* monoclinic V2Ca3O8 (space group C2/m, No. 12): DFT (PBEsol) E_form -2.8 eV atom⁻¹ [expt.: V2Ca3O8 (R3c): formation enthalpy = -3782.5 kJ/mol (298 K)]